{"compound": "(100)-oriented Si0.5Ge0.5 with a bare surface (tilted dimers, p(2×2) superstructure)", "system": "Ru atom (in O3Ru; bonded to 3 O, and to Si and 2 Ge of the surface) of reacted RuO4 (split into ORu (on Ge and Si), 2 × O (on Ge and Si) and O (on Si)), coverage 0.82 per nm²", "method": "r²SCAN ΔSCF on r²SCAN+rVV10 geometries", "remark": "not checked against measurements; one random arrangement of the alloy; other products may be lower; less sure for a transition metal in a compound", "shift in Ru 3d5/2 core ionisation energy relative to ruthenium attached to 4 O in RuO4 gas [eV]": -11.04, "initial-state contribution to the Ru 3d5/2 core-level shift relative to Ru bonded to 4 O in gas-phase RuO4 [eV]": -7.36, "screening contribution to the Ru 3d5/2 binding energy shift with respect to Ru bound to 4 O atoms in gaseous RuO4 [eV]": -3.68}
{"compound": "bare Rh(111)", "system": "Ru atom (in C5H5Ru; bonded to 5 C, and to 3 Rh of the surface) of reacted RuCp2 (split into C5H5Ru (on Rh) and C5H5 (on Rh)), coverage 1.01 per nm²", "method": "PBEsol ΔSCF on r²SCAN+rVV10 geometries", "remark": "not checked against measurements; other products may be lower; less sure for a transition metal in a compound", "core-level Ru 3d5/2 binding-energy shift (relative to Ru bonded to 10 C in gaseous RuCp2, after adding the adsorbate-free surface's work function) [eV]": -0.73}
{"compound": "bare RuAl (110) substrate", "system": "surface Ru atom (bonded to 6 Al and 4 Ru, and to 2 C and Ni of the adsorbate; 0.2 Å above the adsorbate-free surface's top heavy atom; one of 2 alike) beside intact adsorbed NiCp2, coverage 1.00 per nm²", "method": "r²SCAN ΔSCF on r²SCAN+rVV10 geometries", "remark": "its lab check passed, but had no case like this; partly dissociated, with a bond stretched by over 18%", "Ru 3d5/2 CLS relative to the substrate component [eV]": 0.29, "ΔBE_initial(Ru 3d5/2) vs. substrate peak [eV]": 0.38}
{"compound": "bare Ti(0001)", "system": "Ru atom (in O2Ru; bonded to 2 O, and to 2 Ti of the surface) of reacted RuO4 (split into ORu (on Ti) and 3 × O (on Ti)), coverage 0.84 per nm²", "method": "PBEsol ΔSCF on r²SCAN+rVV10 geometries", "remark": "not checked against measurements; other products may be lower; less sure for a transition metal in a compound", "Ru 3d5/2 BE shift from Ru with 4 bonded O neighbors in RuO4 vapor (WF of the adsorbate-free surface added) [eV]": -11.26}
{"compound": "amorphous HfO2 surface at a coverage of 6.7 OH per nm²", "system": "Ru atom (in a molecule with no bond to the surface; bonded to 10 C) of intact adsorbed Ru(EtCp)2, coverage 0.84 per nm²", "method": "HSE06 ΔSCF on r²SCAN+rVV10 geometries", "remark": "not checked against measurements; one small patch, and a learned potential made the glass; less sure for a transition metal in a compound", "core-level Ru 3d5/2 binding-energy shift (relative to Ru bonded to 10 C in gaseous Ru(EtCp)2) [eV]": -0.57}